First-principles data

With r2SCAN molecular dynamics, we obtain for the Te primary knock-on atom (PKA) in diantimony tritelluride (Sb$_{2}$Te$_{3}$) (tetradymite, 140-atom cell, T = 0 K, lattice relaxed with r2SCAN+rVV10, knock-on atom with 6 Sb neighbours, direction about 3° from pointing straight at one of them, 3° from pointing straight at a bonded neighbour, 132° to the c axis, 0.2 Å miss distance from the Sb atom 3.2 Å ahead, one MD trajectory, recoil energy 9.09 eV) a distance of the struck atom from its site (at 8.04 fs) of 0.30 Å, a distance of the struck atom from its site (at 11.11 fs) of 0.41 Å, a distance of the struck atom from its site (at 17.37 fs) of 0.63 Å, a distance of the struck atom from its site (at 24.02 fs) of 0.85 Å, a distance of the struck atom from its site (at 36.49 fs) of 1.16 Å and a distance of the struck atom from its site (at 51.8 fs) of 1.27 Å.
Calculations on the aqueous cleavage of the Ge-O bond of Ge(GeH3)3-OH (a cluster model of germanium) by H3PO4 (3 further explicit waters, etchant at 1 mol/L, associative path) with PBE0-D3(BJ)/SMD//B3LYP-D4 (remark: this method missed its lab check; the change with temperature is unreliable; rough, as its top isn't a saddle) yield a log10 of the Eyring rate per bond in s⁻¹ (80 °C, 1 mol/L of etchant) of 3.9.
With HSE06 on r2SCAN geometries, we obtain for an O atom (bonded to 1 In, 1 Ga and 1 Zn; 2.48 Å from the defect) at interstitial H (charge -1; as H on metal; nearest metals In at 1.8 Å, In at 2.2 Å, Zn at 2.4 Å, Ga at 3.1 Å and Ga at 3.3 Å) in amorphous InGaZnO4 (remark: such values missed their lab check; a learned potential made the glass; usually not the lowest form at this charge; includes a lasting rearrangement of the glass) a quadrupole coupling C_Q of ¹⁷O of 5.12 MHz.
Calculations on an O atom (bonded to 4 In; 3.04 Å from the defect) at an O vacancy (charge 0; the missing O was bonded to 2 In and 1 Ga; nearest metals In at 1.5 Å, In at 1.8 Å, Ga at 2.2 Å, In at 3.6 Å and Ga at 3.7 Å) in a-InGaZnO (In:Ga:Zn = 3:2:1) with r2SCAN (remark: not checked against measurements; a learned potential made the glass; the structure isn't a minimum in HSE06; with the core hole its sign may differ) yield an initial-state O 1s binding-energy shift (relative to its element's mean in the defect-free film) of 0.14 eV and an initial-state O 1s binding-energy shift (relative to the same atom without the defect) of 0.06 eV.
With LDA on r2SCAN+rVV10 geometries, we obtain for an unsupported 6-cation-layer HfO$_{2}$ ($\bar{1}$11) slab cleaved from the monoclinic P21/c phase (with 2 H2O taken up on each face, doped with 2 N for O and 1 O vacancy per 44 Å² cell, dopants in the outermost cation layer) (remark: the same calculation in r2SCAN+rVV10 missed its lab check) a segregation energy from the film's middle (negative if favorable) of -1.972 eV per N.
Calculations on Cu(acac)2 adsorbed on Al/Cu-terminated θ-CuAl2(101) (acac: acetylacetonate) with rev-vdW-DF2 (remark: some starts fell apart, so it may be short-lived) yield a Cu-C bond length within the adsorbate of 2.37 Å.
Calculations on the reaction SiH$_{3}$N(CH$_{3}$)$_{2}$* → N(CH$_{3}$)$_{2}$* + SiH$_{3}$* on Si-terminated C54-TiSi$_{2}$(111) precovered with 1.7 C$_{6}$H$_{6}$ per nm² (supercell area of 1.82 nm²) with RPBE//rev-vdW-DF2 (remark: the barrier may be too high, as the path starts above the reactants' lowest state; any barrier to entering the layer is left out) yield an energy of the transition state relative to the gas-phase reactant of 0.32 eV.
Calculations on a Ga atom (bonded to 5 O; 3.90 Å from the defect) at an O vacancy (charge +2; the missing O was bonded to 3 Ga; nearest metals Ga at 2.7 Å, Ga at 2.7 Å, Ga at 3.3 Å, Zn at 3.3 Å and Ga at 3.3 Å) in amorphous Ga-Zn oxide (Ga:Zn = 2:1) with HSE06 on r2SCAN geometries (remark: such values missed their lab check; a learned potential made the glass) yield a quadrupole coupling C_Q of ⁷¹Ga of 4.6 MHz.
With HSE06 ΔSCF, we obtain for a Si atom (bonded to 1 H at 1.48 Å, 2 Si at 2.32 to 2.33 Å and 1 Ge at 2.38 Å; bonded to the added H; 1.6 Å into the Si0.75Ge0.25 from the Si0.75Ge0.25/SiO2 interface at the channel's upper face) at a Si vacancy with added 2 H (charge -1; spin moment 1 μB; 2.5 Å into the Si0.75Ge0.25 from the Si0.75Ge0.25/SiO2 interface at the channel's upper face) in a stack of HfO2/SiO2 on Si0.75Ge0.25(001) strained to Si (remark: atoms' shifts narrowly missed their lab check; one small model of the interface; the alloy is an ordered stand-in; the mean of any spin-split line; the frozen core made Si's shifts 12% too large in test molecules) a core-level Si 2p binding-energy shift (relative to the same atom without the defect) of -0.34 eV.
With LC-ωPBE-D3(BJ)/SMD//B3LYP-D4 with no outer waters, we obtain for the aqueous conversion of [TiO(C6H5NO2)(H2O)4]²⁺ (distorted octahedral, singlet, ligand bound by 1 carboxyl O, protonated at ring N) to [Ti(C6H5NO2)(OH)2(H2O)3]²⁺ (octahedral, singlet, ligand bound by 1 carboxyl O, protonated at ring N) (balanced by liquid water; ligand, in any protonation state: picolinate) (remark: not checked against measurements) a standard Gibbs energy change at 25 °C of 8.2 kJ/mol.
Calculations on the reaction Mo(C6H6)2* → Mo(cyclo[CCHCHCHCHCH])(C6H6)* + H* on Mo(321) precovered with 10.8 O per nm² (supercell area of 1.67 nm²) with optB88-vdW//rev-vdW-DF2 (remark: the same calculation in rev-vdW-DF2 missed its lab check on clean surfaces' barriers; includes a transfer of charge that depends on the cell, and is probably overstated; an adsorbed state may be short-lived; it may split as it lands) yield an activation barrier from the adsorbed reactant of 0.80 eV.
With RPBE on r2SCAN geometries, we obtain for a substitutional tantalum impurity at the aluminum site (Ta$_{Al}$) in cubic OsAl (space group No. 221) (rich limits from the elemental reference phases or the onset of spontaneous vacancy formation, neglecting secondary compound phases) (remark: not checked against measurements) a solution energy (Os-rich, Ta from bulk Ta) of -1.39 eV and a solution energy (Al-rich, Ta from bulk Ta) of -0.67 eV.
With r2SCAN, we obtain for a-In-Sn-Zn-O (In:Sn:Zn = 1:1:1) containing an H_i defect (q = -1, H attached to an O that binds Sn at 2.08 Å and 2.09 Å, with the second-nearest O 1.63 Å from H) (remark: a learned potential made the glass; this method's wavenumbers just missed their lab check) a harmonic O-H stretch wavenumber of 2780 cm-1, a O-H bond length of 1.013 Å and a Bader charge of H of 0.62 e.
Calculations on an O atom (bonded to 3 In and 1 Zn; 2.95 Å from the defect) at an O vacancy holding one H (charge -1; as H on metal; the missing O was bonded to 2 In, 1 Ga and 1 Zn; nearest metals Zn at 2.0 Å, Ga at 2.1 Å, In at 2.3 Å, In at 2.5 Å and In at 3.2 Å) in a-InGaZnO (In:Ga:Zn = 3:1:1) with r2SCAN (remark: such values missed their lab check; a learned potential made the glass; it may ionize in a larger cell; metals trap two of the electrons, and in HSE06 such forms are almost never as stable as charge +1; the sign means little, as η is near 1) yield a quadrupole coupling C_Q of ¹⁷O of -2.03 MHz and a field-gradient asymmetry η of 0.97.
With RPBE on rescaled rev-vdW-DF2 geometries, we obtain for I_Si defect 2.3 Å beneath the Mo/Si-terminated tetragonal MoSi$_{2}$(110) surface (remark: the same calculation in rev-vdW-DF2 missed its lab check on pure metals) a substitution energy (I taken from gaseous HI minus ½ H2, Si returned to solid Si) of 4.71 eV and a segregation energy (from the like site 4.5 Å deep, negative if this site is favored) of -0.38 eV.
Calculations on an O atom (bonded to 3 In and 1 Zn at 2.01 to 2.28 Å) in a-In-Zn-O (cation ratio In:Zn = 1:1) (defect-free, melt-quenched sample 7) with r2SCAN with semicore states (remark: such values missed their lab check; a learned potential made the glass; the sign means little, as η is near 1) yield a quadrupole coupling C_Q of ¹⁷O of 2.19 MHz.
With transition-state theory on HSE06-D3(BJ)//r2SCAN+rVV10 with a ωB97M-V cluster correction, we obtain for the etch step (*Si)2(*SiBr)SiBr + MeOH(g) → (*Si)2(*SiBr)Si(OCH3) + HBr(g) (MeOH replacing Br) on Si(100)-(2×1), with one Br on each dimer atom (1.18 nm² cell) (remark: r2SCAN+rVV10 missed its lab check on barriers; this method's largest rise lies between other states) a log10 of the rate of crossing the barrier in s⁻¹ (from the gas at 1 Torr, per free site, 25 °C) of -10.5, a log10 of the rate of crossing the barrier in s⁻¹ (from the gas at 1 Torr, per free site, 250 °C) of -5.8, a log10 of the rate of crossing the barrier in s⁻¹ (from the gas at 1 Torr, per free site, 600 °C) of -3.1, a log10 of the rate constant of crossing the barrier in s⁻¹ (from the adsorbed state, 25 °C) of -4.0 and a log10 of the rate constant of crossing the barrier in s⁻¹ (from the adsorbed state, 250 °C) of 1.8.
With r2SCAN on HSE06 geometries, we obtain for the nitrogen-nitrogen pair (N$_{O}$–N$_{O}$) in α-quartz germanium(IV) oxide (space group No. 152) (charge -1, spin 1/2, about C1 symmetry, nucleus: O with 2 Ge at 1.73 to 1.77 Å, 2.91 Å from the atom with the most spin) (remark: this charge is never the stable one; in a test radical the isotropic part was over 25% off the all-electron value) an isotropic ¹⁷O hyperfine coupling a of -5.71 MHz and an axial ¹⁷O hyperfine coupling b (A∥ = a + 2b) of -3.25 MHz.
Calculations on CO2 adsorbed on fluorinated rutile SnO2(110), with 4.7 terminal F and 4.7 bridging F per nm² (coverage 0.78 per nm², intact) with r2SCAN+rVV10 yield a net Bader charge on the adsorbate of 0.00 e and a vacuum level shift on adsorption of -0.03 eV.
Calculations on adsorbed SiBr$_{2}$ on the silicon-terminated (210) surface of HfSi (indexed with b < c < a) with RPBE//rev-vdW-DF2 (remark: the same calculation in rev-vdW-DF2 missed its lab check on binding energies; some starts fell apart, so it may be short-lived) yield a harmonic free energy of adsorption at 10 Pa (200 °C) of -0.54 eV, a harmonic free energy of adsorption at 10 Pa (300 °C) of -0.29 eV and a harmonic free energy of adsorption at 10 Pa (400 °C) of -0.03 eV.
Calculations on Sb_Ru in Ru(10$\bar{1}$1) (site depth 2.3 Å) with rev-vdW-DF2 yield a height of Sb above the clean surface's top atoms of -2.26 Å, a displacement of Sb from the lattice site of 0.02 Å, a distance from Sb to the nearest Ru of 2.69 Å, a Bader charge of Sb of 0.58 e and a largest displacement of a host atom of 0.16 Å.
With r2SCAN, we obtain for the lanthanum-vacancy pair (La$_{Al}$–V$_{O}$) in α-aluminum(III) oxide (in the q = +2 charge state) a Bader charge of O (mean over 2 atoms 3.6 Å from the defect's centre) of -1.67 e, a Bader charge of O (one atom 3.7 Å from the defect's centre, the lower in value of 2 sorts there) of -1.69 e, a Bader charge of O (one atom 3.7 Å from the defect's centre, the higher in value of 2 sorts there) of -1.58 e, a Bader charge of O (one atom 3.8 Å from the defect's centre) of -1.70 e, a Bader charge of O (one atom 3.9 Å from the defect's centre) of -1.66 e and a Bader charge of Al (one atom 4.3 Å from the defect's centre) of 2.50 e.
With r2SCAN, we obtain for Pt migration by the vacancy mechanism in TaB2 (space group P6/mmm) (on Ta's site, paired with a vacancy of Ta) a Bader charge of Pt (in the lowest state) of -0.48 e, a magnetic moment of Pt (in the lowest state) of 0 μB, a relaxation volume (in the lowest state) of 0.5 Å³ and a shortest Pt-B distance (in the lowest state) of 2.08 Å.
With PW6B95-D3(BJ)//ωB97X-D3(BJ), we obtain for the gas-phase proton-transfer reaction SiH$_{3}$N(CH$_{3}$)$_{2}$ + CH$_{3}$CH$_{2}$OH → SiH$_{3}$OCH$_{2}$CH$_{3}$ + HN(CH$_{3}$)$_{2}$ (remark: the same calculation in ωB97M-V missed its lab check on activation energies) an activation enthalpy at 298 K (from separated reactants, singlet path) of 54.9 kJ/mol.
Calculations on an F atom (bonded to C; one of 3 alike) of intact adsorbed CF3COOH on bare Co(0001) (coverage 1.19 per nm²) with PBEsol ΔSCF on r2SCAN+rVV10 geometries (remark: not checked against measurements) yield a core-level F 1s binding-energy shift (relative to F bonded to C in gaseous CF3COOH, after adding the adsorbate-free surface's work function) of -1.94 eV.
With LAK ΔSCF on r2SCAN geometries, we obtain for a Hf atom (bonded to 5 O at 1.99 to 2.41 Å and 1 Mo at 3.44 Å; 2.0 Å from the defect's centre; 2.6 Å into the monoclinic HfO2(010) from the electrode's outer plane) at an O vacancy (1.7 Å into the monoclinic HfO2(010) from the electrode's outer plane) in a stack of Mo(110)/m-HfO$_{2}$(010)/Mo(110) MIM structure with 5.6 added oxygen atoms per nm² (remark: atoms' shifts narrowly missed their lab check; one small model of the interface; without the defect, a final state screened by an electron from the metal, up to 1 eV under the poorly screened one; a final state screened by an electron from the metal, up to 1 eV under the poorly screened one; the frozen core made Hf's shifts 21% too large in test molecules) a core-level Hf 4f binding-energy shift (relative to the same atom without the defect) of -0.16 eV.
Calculations on the band of the rock of NH2 bonded to Si (4 modes per cell) at the reacting site before the step N-H* + SiMe3(NMe2) → N-SiMe2(NMe2)* + CH4 on β-Si$_{3}$N$_{4}$(0001) surface terminated with 6.0 NH$_{2}$ and 6.0 NH per nm² (1.5 nm² surface cell) with r2SCAN+rVV10 (remark: not checked against measurements) yield an infrared intensity (per cell, field normal to the surface) of 12 km/mol.
With HSE06 on r2SCAN geometries, we obtain for Ni interstitial at the As core of the vacancy-type Frank partial in cubic gallium monoarsenide (GaAs) (space group No. 216) (b = 1/3⟨111⟩, ξ = ⟨110⟩, SF plane (111), best core geometry from the search, supercell length 16.0 Å per defect along the line) (remark: not checked against measurements) a most stable charge state (at the core, Fermi level at mid-gap) of 1 e, a most stable charge state (in the bulk, Fermi level at mid-gap) of 0.00 e and a transition level above the bulk valence band (+1/0, in the bulk) of 0.60 eV.
Calculations on the band of the symmetric N-H stretch of hydrogen-bonded NH2 bonded to Al and Hf (one mode per cell) at the reacting site after the step N-H* + N-Hf(NH2)3* → (N)2Hf(NH2)2* + NH3 (earlier: HfCl4 binds at N-H and loses Cl as HCl, then NH3 replaces the grafted group's Cl with NH2, releasing HCl (three times)) on (NH$_{2}$ + H)/AlN(10$\bar{1}$0) at full coverage (one NH$_{2}$ atop each surface Al, one H atop each surface N) (0.9 nm² surface cell) with r2SCAN+rVV10 (remark: the product may have lower forms) yield a harmonic wavenumber of 3291 cm-1 and a harmonic wavenumber with D in place of H of 2378 cm-1.
Calculations on the reaction Sn (adatom) + Si (top layer) → Sn (top layer) + Si (adatom) (an adatom's exchange into the top layer) on clean Si0.75Ge0.25(001)-2×1, strained to the lattice of Si (−1.0%) (2.36 nm² cell) with transition-state theory on r2SCAN+rVV10 (remark: not checked against measurements; a spin crossing wasn't calculated; its electronic state is in doubt; one random arrangement of the alloy) yield a log10 of the rate constant of crossing the barrier in s⁻¹ (400 °C) of 1.5, a log10 of the rate constant of crossing the barrier in s⁻¹ (600 °C) of 4.1, a log10 of the rate constant of crossing the barrier in s⁻¹ (800 °C) of 5.7 and a log10 of the rate constant of crossing the barrier in s⁻¹ (1000 °C) of 6.9.
With ωB97M-V//ωB97X-D3(BJ), we obtain for the initial complex formed between Ga(NH$_{2}$)F$_{2}$ and NH$_{3}$ in the gas phase before protolytic cleavage to Ga(NH$_{2}$)$_{2}$F and HF (S = 0) (remark: not checked against measurements) an enthalpy at 298 K relative to the separated reactants of -118.6 kJ/mol.
Calculations on a Ga atom (bonded to 5 O; 3.71 Å from the defect) at an O vacancy (charge 0; the missing O was bonded to 1 In and 2 Ga; nearest metals In at 1.7 Å, Ga at 1.8 Å, Ga at 2.8 Å, Ga at 3.1 Å and In at 3.3 Å) in amorphous In-Ga oxide (In:Ga = 1:2) with r2SCAN (remark: not checked against measurements; a learned potential made the glass; includes a lasting rearrangement of the glass; with the core hole its sign may differ) yield an initial-state Ga 1s binding-energy shift (relative to its element's mean in the defect-free film) of 0.49 eV and an initial-state Ga 1s binding-energy shift (relative to the same atom without the defect) of 0.11 eV.